First-principles data

arsenopyrite-type IrN2, aluminum-for-nitrogen substitution (site 1 of 2), 1-in-24 replacement | TASK | calculated gap between filled and empty levels: 0.120 eV
GaAl6P2As5 (Imm2), neutral Al vacancy (site 1 of 6), 28-atom cell | PBEsol | calculated gap between filled and empty levels: 0.000 eV
alpha-cristobalite SiO2, neutral vacancy on the silicon sublattice, 24-atom host supercell | GW (G0W0 from r2SCAN) | calculated gap between filled and empty levels: 3.208 eV
Cd1 Hg5 S1 Te5 (Cm), neutral hydrogen interstitial, 36-atom host supercell | HSE06 | calculated gap between filled and empty levels: 0.000 eV
andalusite (Al2SiO5), arsenic-for-silicon substitution, 1-in-4 replacement | PBEsol | calculated gap between filled and empty levels: 0.295 eV
hexagonal MoSi2, rhenium-for-silicon substitution, 1-in-18 replacement | HSE06 | calculated gap between filled and empty levels: 0.000 eV
Sn3Ge3Si2 (Pmm2), Pb substituting for Sn (next to 4 Si), 1 in 12 | r2SCAN+rVV10 | calculated gap between filled and empty levels: 0.000 eV
ordered NbAs0.25P0.75 (Pc), neutral vacancy on the phosphorus sublattice (site 2 of 3), 32-atom host supercell | r2SCAN (remark: doubtful) | calculated gap between filled and empty levels: 0.000 eV